Computed values

rhombohedral CdCN2 (R-3m, #166) / HSE06 / computed band gap: 3.6 eV
trigonal NaSrInF6 (P312, #149) / MS-PBEl / formation enthalpy: -3.0 eV/atom
rhombohedral Ag2PtF6 (R-3, #148), [1-100]–[0001] shear strain: +2.25% / SG4 / mean high-frequency relative permittivity: 3.314 / mean long-wavelength refractive index: 1.820
A15 V3Au (Pm-3n, #223) / r2SCAN / softest optical mode frequency at q = 0 (negative if unstable): 86.29 cm⁻¹
PbMgO2 (Pnma), at 8 GPa / optB88-vdW+U / computed smallest direct gap: 2.114 eV
HfTiSi (P4/nmm), +0.8% uniaxial strain along [110] / r2SCAN / softest optical mode frequency at q = 0 (negative if unstable): 107.1 cm⁻¹
rhombohedral NiPbF6 (R-3, #148) / PBEsol / formation enthalpy: -1.8 eV/atom
orthorhombic LiSi2As3 (Imm2, #44) / SevenNet-l3i5 (machine-learned potential) / mean atomic volume: 22 Å^3/atom
tetragonal BaMgAg2Si (I-4m2, #119) / r2SCAN / DOS near E_F (about ±0.2 eV): 0.370 states/eV per atom / unscreened plasma energy averaged over polarisation directions: 3.564 eV / ab-plane unscreened plasma frequency: 3.724 eV / c-axis unscreened plasma energy: 3.218 eV / direction-averaged resistivity scaling figure of merit (ρ_0λ): 24.81 10⁻¹⁶ Ω m² / ab-plane ρ × λ: 21.85 10⁻¹⁶ Ω m²
rhombohedral Cu3Si2 (R-3m, #166) / r2SCAN / DOS near E_F (about ±0.2 eV): 0.250 states/eV per atom
rhombohedral MoCuAl4 (R-3m, #166) / PET-MAD-S 1.6 (machine-learned potential) / softest optical mode frequency at q = 0 (negative if unstable): 144.9 cm⁻¹
rhombohedral PdAu2Zn2 (R-3m, #166), pressure: 1.5 GPa / MS0 / DOS near E_F (about ±0.2 eV): 0.203 states/eV per atom
Fr4Na4Te3Se (I4mm), +3% uniaxial strain along [110] / r²SCAN+D3(BJ) / mean atomic volume: 40 Å^3/atom
cubic ZrAgIn (F-43m, #216) / HISS / mean atomic volume: 22 Å^3/atom
orthorhombic In4GaP4Sb (Imm2, #44) / GFN1-xTB (tight binding) (remark: without LO-TO splitting) / ω_max(Γ): 351 cm⁻¹
RbNaAg4Au2S4 (C2/m) / HSE12 (remark: doubtful: the cell and its end members may not have kept one structure) / E_mix (ref. RbAg2AuS2 and NaAg2AuS2, both C2/m): 7.760 meV/atom
TaNi2In (Fm-3m) / PBEsol / intrinsic resistivity at 300 K: 45 μΩ cm
InBPSb (Pmm2) / r2SCAN (remark: without LO-TO splitting) / ω_max(Γ): 764 cm⁻¹
orthorhombic La2RuPd (Amm2, #38) / r²SCAN+D3(BJ) / mean atomic volume: 24 Å^3/atom
trigonal HfWN (P31m, #157) / r²SCAN+rVV10 / DOS near E_F (about ±0.2 eV): 0.277 states/eV per atom
rhombohedral Y2PdTe (R-3m, #166) / r2SCAN / formation enthalpy: -1.2 eV/atom
cubic ScCuPb (F-43m, #216), keeping the ScAuPb lattice / r2SCAN / softest optical mode frequency at q = 0 (negative if unstable): 124.8 cm⁻¹
orthorhombic Ga3AlNP3 (Pmm2, #25) / GFN1-xTB (tight binding) / mean atomic volume: 20 Å^3/atom
cubic YZrF6 (Fm-3m, #225), under uniaxial strain of +1.5% in the [110] direction / r²SCAN+rVV10 / mean atomic volume: 19 Å^3/atom